Simulation summary

amorphous SiO2 with 4.1 OH/nm², reaction [C4H12NSi]* + Ru(C6H6)(chd) → [C4H12NSi]Ru(C6H6)* + chd (Ru(C6H6)(chd) = (benzene)(1,3-cyclohexadiene)ruthenium) at a full inhibitor layer of bis(dimethylamino)dimethylsilane (bound by SiMe2(NMe2)2 + H* → SiC4H12N* + C2H7N; 2.1 per nm²), less one molecule per cell,, A = 1.45 nm² per cell
functional: r2SCAN+rVV10
remark: not checked against measurements; one patch of a glass that a learned potential made; the reference layer relaxed to a lower form; the slab has a lower form
reaction energy between isolated reactants and isolated products: 2.27 eV